Simulation summary

Calculations on cubic Be<sub>2</sub>Au (space group Fd-3m) with HSE06 hybrid DFT yield an E<sub>form</sub> of -0.1 eV atom⁻¹.
Calculations on monoclinic Cu<sub>4</sub>Zr<sub>2</sub>Se<sub>3</sub>S<sub>3</sub> (space group Cm) ((001) biaxial strain, ε = -1.5%) with PET-MAD-S 1.6 (machine-learned potential) yield a strain-induced change in total energy of 3.065 meV per atom and a mean in-plane stress (negative in compression) of -1.629 GPa.
With DFT (PBEsol), we obtain for orthorhombic In<sub>2</sub>Ga<sub>2</sub>AlP<sub>5</sub> (space group Imm2) a calculated bandgap of 1.4 eV.
Calculations on 4H-gallium(II) selenide (under uniaxial strain of +2% in the [1-100] direction) with rVV10 yield a lowest Γ-point phonon frequency excluding acoustic modes (imaginary reported as negative) of 11.88 cm^-1.